DFT results

gaseous RhFCl2, name: dichlorofluororhodium; ωB97M-V//ωB97X-D3(BJ) (remark: a ground state's spin is unsure); Rh 4d weight in the excess-electron MO of the relaxed anion: 72 %; Cl 3p weight in the excess-electron MO of the relaxed anion: 28 %; rms radius of the added electron's orbital at the anion equilibrium geometry: 1.6 Å